Calculated properties

Task: estimate the r2SCAN result for Ta incorporated on the Pb sublattice (Ta_Pb) in tetragonal lead titanate.
Answer: distance from the Ta atom to its nearest neighbour, O (charge +3) 2.08 Å, displacement of the Ta atom from the lattice site (charge +3) 0.28 Å, distance from the Ta atom to its nearest neighbour, O (charge +2) 2.12 Å and displacement of the Ta atom from the lattice site (charge +2) 0.29 Å

Q: What does r2SCAN give for Ta at an interstitial site (Ta_i) in dysprosium oxide (Ia-3, No. 206)?
A: The distance from the Ta atom to its nearest neighbour, O (charge -1) is 2.31 Å.

Q: What does DD-RSH-CAM give for Ta incorporated on the Zn sublattice (Ta_Zn) in indium gallium zinc oxide (R3m, No. 160) (remark: this charge state isn't settled)?
A: The distance from the Ta atom to its nearest neighbour, O (charge +3) is 1.86 Å and the displacement of the Ta atom from the lattice site (charge +3) is 0.04 Å.

Q: What does HSE06 give for Ta incorporated on the Zr sublattice (Ta_Zr) in monoclinic zirconia?
A: The distance from the Ta atom to its nearest neighbour, O (charge +1) is 1.94 Å, the displacement of the Ta atom from the lattice site (charge +1) is 0.02 Å, the distance from the Ta atom to its nearest neighbour, O (charge 0) is 2.02 Å, the displacement of the Ta atom from the lattice site (charge 0) is 0.03 Å, the distance from the Ta atom to its nearest neighbour, O (charge -1) is 2.10 Å and the displacement of the Ta atom from the lattice site (charge -1) is 0.07 Å.